Calculated properties

isolated GaN(10$\bar{1}$0) slab of 6 cation planes built from the P6_3mc wurtzite phase, 2×1 cell, bare, doped with 1 Sc for Ga per 33 Å² cell, dopants in the middle layers by r2SCAN+rVV10 (remark: not checked against measurements) → mean effective coordination number of Sc 4.0, mean bond length of Sc 2.066 Å, mean Bader charge of Sc 1.90 e, mean change in the bond vectors far from the dopants 0.01 Å